Simulation summary

formula; space group; system; method; remark; result; expt.
AgCuHgGeTe4; I-4; -; r2SCAN meta-GGA; -; volume 30.4 Å³ per atom; -
Ti3V2CrN6; C2/m; -; r²SCAN+rVV10; -; formation energy -1.58 eV per atom; -
cubic gallium(III) antimonide; -; under an applied pressure of 3 GPa; DFT-LDA; -; volume 26.3 Å³ per atom; -
Sc2CoIn; P4/mmm; biaxially strained by -1% in the (100) plane; HSE06 hybrid DFT; -; volume 19.3 Å³ per atom; -
Y4FeRuNi2; I4/mmm; biaxially strained by -0.75% in the (110) plane; PET-OMat-S (machine-learned potential); -; volume 19.0 Å³ per atom; -
MgLa2Y; P4mm; biaxially strained by -0.8% in the (001) plane; HSE06 hybrid DFT; without LO-TO splitting; highest zone-center phonon 213 cm⁻¹; -
ordered Sr1.75Ca0.25N; R3m; -; WC; -; formation energy -0.89 eV per atom; -
rhombohedral barium titanium oxide; -; +1.5% strain along the [11-20] axis, no transverse cell relaxation; HSE06 hybrid DFT; -; theoretical band gap 3.85 eV; unstrained BaTiO3 (perovskite, P4mm): band gap 3.3 eV (approximate)
CaAgZnSi2; I-4m2; +3% biaxial strain in the (001) plane, other dimensions held; HSE06 hybrid DFT; -; theoretical band gap 0.00 eV; -
LaPdIn3; I4mm; -; DFT-LDA; -; density of states within about 0.2 eV of the Fermi level 0.496 states/eV per atom; -
MgBeGe2P4; I-4; -; rSCAN; -; theoretical smallest direct gap 1.616 eV; -
ordered In0.25Al0.75As; Pmm2; -; r2SCAN meta-GGA; -; volume 24.1 Å³ per atom; -
Li3Ru; P63/mmc; keeping the Mg3Ru lattice; HSE03; -; magnetic moment 0.39 μB per atom; -
Sc2GaAlN4; C2/m; under an applied pressure of 8 GPa; r²SCAN+rVV10; -; volume 9.8 Å³ per atom; -
Y2PtPd; Fm-3m; -; DFT (PBEsol); -; formation energy -1.03 eV per atom; -
Zr2SiPTe2; P-4m2; -; r²SCAN+D3(BJ); -; formation energy -1.04 eV per atom; -